First-principles data

When the (10-10) surface of ordered Cd₀.₅Hg₀.₅S (R-3m) (7.1 Å slab) is calculated with r2SCAN+D3(BJ), the computed direct band gap is 0.539 eV.
We ran r2SCAN+D3(BJ)-ATM on magnesium on the titanium site (MgTi) in tetragonal SrTiO₃ (1 in every 8 substituted) (remark: doubtful) and found that its net magnetic moment of the simulation cell (spin only) is 0.339 Bohr magnetons and its largest local spin magnetic moment μ_spin is 0.044 Bohr magnetons.
When Na₂ReI₆ (P-31m) is calculated with M06-SX (remark: not the ground state), the largest local spin magnetic moment μ_spin is 0.963 Bohr magnetons.
When the (100) surface of Sr₂TaO₄ (I4/mmm) (4.0 Å slab) is calculated with DFT-HSE06 (remark: doubtful: it includes the strain energy of another functional's geometry), the specific surface energy is 0.70 J/m².
We ran AM05 on the (010) surface of Ti₂WCu₄Al (P2₁/m) (6.7 Å slab) and found that its computed E_gap is 0.00 eV.
When a (110) film of Ti4AgZn (about 8 Å thick) is calculated with DFT-r2SCAN, the computed E_gap is 0.00 eV.
When boron on the carbon site (BC) in SrCO₃ (Imm2) (1 in every 8 substituted) is calculated with DD-PBE0 (remark: doubtful), the computed largest eigenvalue gap in the neighborhood of the Fermi level is 4.201 eV.
We ran DFT-r2SCAN on a neutral Si vacancy (6-fold site) in HfIr6Si4 (P-6m2) (33-atom cell, from the pure elements) and found that its formation energy is 2.94 eV.
We ran DFT-r2SCAN on Sc₃Ir₂Co (P-3m1) and found that its minimum optical phonon frequency ω_min at the Γ point (imaginary modes negative) is 72.13 1/cm.
When a neutral zinc vacancy (VZn) in Zn₂TiO₄ (Fd-3m) (28 atoms per supercell) is calculated with DFT-r2SCAN, the computed largest eigenvalue gap in the neighborhood of the Fermi level is 3.731 eV and the computed HOMO-LUMO energy gap ΔE_HL is 0.000 eV. When undoped Zn2TiO4 (cubic inverse spinel, Fd-3m) is measured, the optical gap is 3.44 eV (direct Tauc plot, phase assigned within multiphase powder, diffuse reflectance Tauc plot).
When indium on the titanium site (InTi) in CaTiGeO₅ (C2/c) (1 in every 4 substituted) is calculated with DFT-PBEsol, the energy of substitution is 6.91 eV.
We ran DFT-HSE06 on the (010) surface of La₆P₅S (C2/m) (6.3 Å slab) and found that its computed E_gap is 0.00 eV.